Simulation summary

According to r2SCAN with HSE06 band edges, a substitutional iron impurity at the titanium site in rhombohedral BaTiO₃ (remark: such peaks were too low in GaN; this method missed its lab check on levels) has an Eem (radiative e⁻ capture, initial charge +1) of 1.47 eV.
At the r2SCAN with HSE06 band edges level, a substitutional platinum impurity at the indium site in InAlP₂ [#115] (remark: such peaks were too low in GaN) shows an Eem (radiative e⁻ capture, initial charge 0) of 0.95 eV.
At the r2SCAN with HSE06 band edges level, Mn on Ga's site in GaAl3P4 [P-43m] (an ordered alloy) (remark: such peaks were too low in GaN; this method missed its lab check on levels) shows an Eem (radiative e⁻ capture, initial charge 0) of 1.30 eV.
At the r2SCAN with HSE06 band edges level, a substitutional carbon impurity at the aluminum site in InAl₃P₄ [#215] (atomically ordered alloy) (remark: such peaks were too low in GaN; this method missed its lab check on levels) shows a PL band maximum ħω_max for radiative capture of a VBM hole in charge state 0 of 0.73 eV.
At the r2SCAN with HSE06 band edges level, a substitutional vanadium impurity at the aluminum site in yttrium aluminum garnet (Y₃Al₅O₁₂) (at the 16a Wyckoff position with 6 O nearest neighbours, average distance 1.92 Å) (remark: such peaks were too low in GaN; this method missed its lab check on levels) shows a PL band maximum ħω_max for radiative capture of a VBM hole in charge state 0 of 2.16 eV.
According to r2SCAN with HSE06 band edges, Gd on Be's site in wurtzite BeO [P63mc] (remark: the carriers may be the host's own; such peaks were too low in GaN; this method missed its lab check on levels) has a PL band maximum ħω_max for radiative capture of a VBM hole in charge state 0 of 6.72 eV.
According to r2SCAN+rVV10 with HSE06 band edges, a substitutional platinum impurity at the germanium site in Ge₄Se₃S [#2] (at the 2i position of the ordered alloy, a site surrounded by 1 S and 2 Se atoms at 2.53 Å on average) (remark: such peaks were too low in GaN) has a PL band maximum ħω_max for radiative capture of a VBM hole in charge state -1 of 0.37 eV.